compound; symmetry; system; method; result
RbS2Tl3; P-4m2; pressurized to 0.5 GPa; DFT-LDA; D(E) averaged from about 0.2 eV below to about 0.2 eV above E_F 0.061 states/eV per atom
GeHgIn2Sr; I4mm; -; GGA-PBEsol; average volume per atom 26.0 Å3/atom
CsH6IrPb; P3m1; -; HSE06 hybrid DFT; theoretical smallest direct gap 3.140 eV
YPtAu2; I4/mmm; -; r2SCAN meta-GGA; average volume per atom 18.8 Å3/atom
NaPbCl3; Pm; -; SevenNet-0 (machine-learned potential); incompressibility 16 GPa
HfWTi2C4; R3m; -; PET-OMAD-S (machine-learned potential); "C44 196.3 GPa; ν_VRH 0.232; polycrystalline longitudinal elastic wave velocity v_l 7.022 km/s; speed of sound (shear waves, polycrystal) 4.146 km/s; Θ_D (elastic) 624.2 K"
Al2BeSe4; I-4; -; HSE06 hybrid DFT; theoretical band gap 3.36 eV
As2Co2Sr; I4/mmm; -; r2SCAN meta-GGA; magnetic moment per atom 0.29 μB/atom
CMoSiTi; Pmm2; -; PET-MAD-S 1.6 (machine-learned potential); "Hill shear modulus 81.03 GPa; Hill-averaged Young's modulus 211.8 GPa; ν_VRH 0.307; polycrystalline longitudinal elastic wave velocity v_l 7.096 km/s; speed of sound (shear waves, polycrystal) 3.747 km/s; Θ_D (elastic) 527.3 K"
Co2Si3V; P-4m2; -; DFT-LDA; D(E) averaged from about 0.4 eV below to about 0.4 eV above E_F 0.460 states/eV per atom
GaY2Ag; Fm-3m; on the lattice of MgY2Ag; HSE12s; theoretical band gap 0.00 eV
GeS3Sb; R3m; -; r2SCAN+rVV10; "C33 41.48 GPa; C44 11.33 GPa; ν_VRH 0.351"